compound	symmetry	case	theory	remark	result
NbRuB3	Cmcm	(100) surface	DFT (r2SCAN)	on (100), O next to Nb, H to Ru	H₂O dissociation barrier relative to the adsorbed molecule at the r2SCAN level 0.22 eV; r2SCAN transition-state energy for H₂O dissociation -0.709 eV; H₂O dissociated-state energy with the fragments next to each other (r2SCAN meta-GGA) -2.84 eV
FeCo2B	Pnma	(110) surface	DFT (r2SCAN)	on (110), O next to Co and Fe, H to Co	H₂O dissociation barrier relative to the adsorbed molecule at the r2SCAN level 0.82 eV; Ea(H₂O(g) dissociative adsorption, r2SCAN) 0.15 eV; r2SCAN transition-state energy for H₂O dissociation 0.149 eV
ZnCo₄(310) slab	I4/m	-	DFT (r2SCAN)	on (310), next to Co	H₂O dissociation barrier relative to the adsorbed molecule at the r2SCAN level 0.75 eV; Ea(H₂O(g) dissociative adsorption, r2SCAN) 0.25 eV; H₂O dissociated-state energy with the fragments next to each other (r2SCAN meta-GGA) -1.06 eV; r2SCAN transition-state energy for H₂O dissociation 0.25 eV
ScMg3Au2	Pmc21	(010) surface	DFT (r2SCAN)	on (010), O next to Mg, H to Au and Mg	H₂O dissociation barrier relative to the adsorbed molecule at the r2SCAN level 0.18 eV; r2SCAN transition-state energy for H₂O dissociation -0.54 eV
Ti2TaSi2	P4/mbm	(211) surface	DFT (r2SCAN)	on (211), O next to Ta and Ti, H to Si and Ti	H₂O dissociation barrier relative to the adsorbed molecule at the r2SCAN level 0.26 eV; r2SCAN transition-state energy for H₂O dissociation -1.033 eV
TiIr	P4/mmm	(101) surface	DFT (r2SCAN)	on (101), O next to Ti, H to Ir and Ti	H₂O dissociation barrier relative to the adsorbed molecule at the r2SCAN level 0.26 eV; H₂O dissociated-state energy with the fragments next to each other (r2SCAN meta-GGA) -1.98 eV; r2SCAN transition-state energy for H₂O dissociation -0.759 eV
permingeatite (Cu₃SbSe₄)	-	(102) surface	DFT (r2SCAN)	on (102), O next to Cu, H to Se	H₂O dissociation barrier relative to the adsorbed molecule at the r2SCAN level 1.62 eV; Ea(H₂O(g) dissociative adsorption, r2SCAN) 1.17 eV; H₂O dissociated-state energy with the fragments next to each other (r2SCAN meta-GGA) 1.00 eV; r2SCAN transition-state energy for H₂O dissociation 1.167 eV
Co₃Fe₂(105) slab	I4/mmm	-	DFT (r2SCAN)	on (105), nearest to Co	H₂O dissociation barrier relative to the adsorbed molecule at the r2SCAN level 0.66 eV; Ea(H₂O(g) dissociative adsorption, r2SCAN) 0.14 eV; r2SCAN transition-state energy for H₂O dissociation 0.143 eV
Mo₂Nb₂Ta(010) slab	Cmcm	-	DFT (r2SCAN)	on the Nb side of (010), nearest to Nb	H₂O dissociation barrier relative to the adsorbed molecule at the r2SCAN level 0.18 eV; H₂O dissociated-state energy with the fragments next to each other (r2SCAN meta-GGA) -2.97 eV; r2SCAN transition-state energy for H₂O dissociation -0.432 eV
Ta4FeSi	P4/mcc	(110) surface	DFT (r2SCAN)	on the second side of (110), next to Ta	H₂O dissociation barrier relative to the adsorbed molecule at the r2SCAN level 0.18 eV; H₂O dissociated-state energy with the fragments next to each other (r2SCAN meta-GGA) -3.47 eV
In₆Ni₅Nd₇Ge₃(101̄0) slab	P6̄	-	DFT (r2SCAN)	on the Nd side of (10−10), O next to Nd, H to Nd and Ni	H₂O dissociation barrier relative to the adsorbed molecule at the r2SCAN level 0.36 eV; H₂O dissociated-state energy with the fragments next to each other (r2SCAN meta-GGA) -2.21 eV; r2SCAN transition-state energy for H₂O dissociation -0.56 eV
SnNbS2	P63/mmc	(0001) surface	DFT (r2SCAN)	on the Sn side of (0001), next to Sn	H₂O dissociation barrier relative to the adsorbed molecule at the r2SCAN level 1.52 eV; Ea(H₂O(g) dissociative adsorption, r2SCAN) 1.46 eV; H₂O dissociated-state energy with the fragments next to each other (r2SCAN meta-GGA) 1.02 eV; r2SCAN transition-state energy for H₂O dissociation 1.46 eV
Pd₅ZrSi(001) slab	P4/mmm	-	DFT (r2SCAN)	on (001), O next to Si, H to Pd	H₂O dissociation barrier relative to the adsorbed molecule at the r2SCAN level 0.50 eV; Ea(H₂O(g) dissociative adsorption, r2SCAN) 0.23 eV; H₂O dissociated-state energy with the fragments next to each other (r2SCAN meta-GGA) -1.58 eV; r2SCAN transition-state energy for H₂O dissociation 0.234 eV
Hf₅Ge₂Si₂(010) slab	Pnma	-	DFT (r2SCAN)	on (010), O next to Hf, H to Ge and Hf	H₂O dissociation barrier relative to the adsorbed molecule at the r2SCAN level 0.29 eV; r2SCAN transition-state energy for H₂O dissociation -0.905 eV; H₂O dissociated-state energy with the fragments next to each other (r2SCAN meta-GGA) -2.24 eV
NiSi₃(100) slab	P2₁/m	-	DFT (r2SCAN)	on (100), nearest to Si	H₂O dissociation barrier relative to the adsorbed molecule at the r2SCAN level 0.64 eV; Ea(H₂O(g) dissociative adsorption, r2SCAN) 0.30 eV; r2SCAN transition-state energy for H₂O dissociation 0.296 eV
Pd12Cu6Sb	R-3	(0001) surface	DFT (r2SCAN)	on (0001), O next to Cu and Pd, H to Pd	H₂O dissociation barrier relative to the adsorbed molecule at the r2SCAN level 0.97 eV; Ea(H₂O(g) dissociative adsorption, r2SCAN) 0.54 eV; H₂O dissociated-state energy with the fragments next to each other (r2SCAN meta-GGA) -0.36 eV; r2SCAN transition-state energy for H₂O dissociation 0.54 eV
Nb₂Zr₂C₃(001) slab	C2/m	-	DFT (r2SCAN)	on (001), next to Nb	H₂O dissociation barrier relative to the adsorbed molecule at the r2SCAN level 0.15 eV; r2SCAN transition-state energy for H₂O dissociation -0.866 eV
RhTi₃N(130) slab	Cmcm	-	DFT (r2SCAN)	on (130), O next to Ti, H to Rh and Ti	H₂O dissociation barrier relative to the adsorbed molecule at the r2SCAN level 0.14 eV; H₂O dissociated-state energy with the fragments next to each other (r2SCAN meta-GGA) -3.23 eV; r2SCAN transition-state energy for H₂O dissociation -0.805 eV
Au₄Mn(121) slab	I4/m	-	DFT (r2SCAN)	on (121), O next to Mn, H to Au	H₂O dissociation barrier relative to the adsorbed molecule at the r2SCAN level 1.19 eV; Ea(H₂O(g) dissociative adsorption, r2SCAN) 0.52 eV; H₂O dissociated-state energy with the fragments next to each other (r2SCAN meta-GGA) 0.21 eV; r2SCAN transition-state energy for H₂O dissociation 0.517 eV
CoMnB₃(131) slab	Cmcm	-	DFT (r2SCAN)	on (131), O next to B, H to Co	H₂O dissociation barrier relative to the adsorbed molecule at the r2SCAN level 1.05 eV; Ea(H₂O(g) dissociative adsorption, r2SCAN) 0.51 eV; r2SCAN transition-state energy for H₂O dissociation 0.507 eV
Zn₁₂Li(101) slab	I4/mmm	-	DFT (r2SCAN)	on the LiZn4 side of (101), O next to Li and Zn, H to Zn	H₂O dissociation barrier relative to the adsorbed molecule at the r2SCAN level 0.54 eV; H₂O dissociated-state energy with the fragments next to each other (r2SCAN meta-GGA) -1.44 eV; r2SCAN transition-state energy for H₂O dissociation -0.208 eV
BiPtSb(100) slab	P2₁3	-	DFT (r2SCAN)	on (100), O next to Bi, H to Pt	H₂O dissociation barrier relative to the adsorbed molecule at the r2SCAN level 1.20 eV; Ea(H₂O(g) dissociative adsorption, r2SCAN) 0.98 eV; H₂O dissociated-state energy with the fragments next to each other (r2SCAN meta-GGA) 0.46 eV; r2SCAN transition-state energy for H₂O dissociation 0.982 eV
Cu₈Ge(301) slab	I4/mmm	-	DFT (r2SCAN)	on (301), next to Cu	H₂O dissociation barrier relative to the adsorbed molecule at the r2SCAN level 1.23 eV; Ea(H₂O(g) dissociative adsorption, r2SCAN) 0.89 eV; H₂O dissociated-state energy with the fragments next to each other (r2SCAN meta-GGA) -0.50 eV; r2SCAN transition-state energy for H₂O dissociation 0.893 eV
Pd₅Hf(010) slab	Cmmm	-	DFT (r2SCAN)	on (010), next to Pd	H₂O dissociation barrier relative to the adsorbed molecule at the r2SCAN level 0.92 eV; Ea(H₂O(g) dissociative adsorption, r2SCAN) 0.59 eV; H₂O dissociated-state energy with the fragments next to each other (r2SCAN meta-GGA) 0.17 eV; r2SCAN transition-state energy for H₂O dissociation 0.588 eV